model 4 of the polar SiO₂/4H-SiC interfaces, C dangling bond (backed by three C, a C on a Si site of the top layer) with P in place of the C (charge 0; 0.6 Å into the 4H-SiC from the interface at the Si face (0001) of 4H-SiC; nearest its centre are P at 0.0 Å, C at 1.9 Å and C at 1.9 Å) in a stack | PBEsol on HSE06 geometries (remark: atoms' shifts narrowly missed their lab check; one small model of the interface) | change in C 1s binding energy on introducing the defect (initial-state model, 3-atom average at 1.9 Å from the defect centre) -0.22 eV | change in Si 2p binding energy on introducing the defect (initial-state model, 6-atom average at 3.1 Å from the defect centre) -0.02 eV | change in Si 2p binding energy on introducing the defect (initial-state model, 3-atom average at 3.2 Å from the defect centre) 0.05 eV | defect-induced initial-state C 1s CLS of a single atom at 3.3 Å from the centre of the defect 0.10 eV | change in O 1s binding energy on introducing the defect (initial-state model, 2-atom average at 3.3 Å from the defect centre) 0.00 eV | defect-induced initial-state O 1s CLS of a single atom at 3.4 Å from the centre of the defect 0.00 eV